Calculated properties

- SrPtGa3 (100) surface (space group Cmcm, #63), 12.6 Å film: GGA-PBEsol work function 3.9 eV
- IrIn (space group C2/m), (100) surface, 6.5 Å film: GGA-PBEsol (remark: doubtful: the cells may differ in a second way, such as a distortion that only some of them made, so their differences needn't come from the stated change) density of states N(E) averaged over approximately E_F ± 0.2 eV 0.637 states/eV per atom
- Ti2IrRh9 (space group P4/mmm), neutral Ti vacancy, 48-atom cell, from the pure elements: GGA-PBEsol formation enthalpy 4.8 eV
- TiMnPd14 (space group P4/mmm, #123), neutral interstitial H atom (H_i), 32-atom cell, from the pure elements: GGA-PBEsol formation enthalpy -0.2 eV